Calculated properties

gaseous HfCl2(OEt) (name: dichloro(ethoxo)hafnium) was studied in ωB97M-V without VV10//ωB97X-D3(BJ) (remark: not checked against measurements), where its mean static electronic polarizability equals 15.4 Å³.